Simulation summary

At the optB88-vdW level, TaZn3 [P-6m2] (with the lattice vectors of TaAu3) shows a density of states within about 0.2 eV of the Fermi level of 0.575 states/eV per atom and a mean Fermi velocity of 5.043 10⁵ m/s.

According to r2SCAN, AlGaZr4 [I422] has a density of states within about 0.2 eV of the Fermi level of 0.972 states/eV per atom, a Drude plasma energy (mean over directions) of 3.595 eV, a Drude plasma energy (in the basal plane) of 3.197 eV, a Drude plasma energy (along c) of 4.281 eV, a resistivity times mean free path, ρλ (mean over directions) of 14.31 10⁻¹⁶ Ω m² and a resistivity times mean free path, ρλ (in the basal plane) of 17.31 10⁻¹⁶ Ω m².

At the PBEsol level, AuNiTe2 [R-3m] shows a density of states within about 0.2 eV of the Fermi level of 0.619 states/eV per atom, a mean Fermi velocity of 6.917 10⁵ m/s, a shear modulus (Hill average) of 20.01 GPa, a Young's modulus (Hill average) of 56.24 GPa, an elastic constant C11 of 128.5 GPa and an elastic constant C12 of 69.29 GPa.

At the r2SCAN level, Ti2Ag [I4/mmm] (-1.5% uniaxial strain along [001]) shows a density of states within about 0.2 eV of the Fermi level of 0.525 states/eV per atom, a mean Fermi velocity of 3.952 10⁵ m/s, an energy relative to the unstrained cell of 0.410 meV/atom and a uniaxial stress, positive in tension of -0.849 GPa.